Calculated properties

Crystal, System, Theory, net unpaired spin inside the atomic Voronoi polyhedron [electrons]
Si, "Al–Au defect pair (AlSi–AuSi), charge -1, spin 1/2, about Cs symmetry, nucleus: Si with 3 Si at 2.34 to 2.37 Å and 1 Al at 2.43 Å, 4.49 Å from the atom with the most spin, mean of 2 alike", r²SCAN on HSE06 geometries, 0.027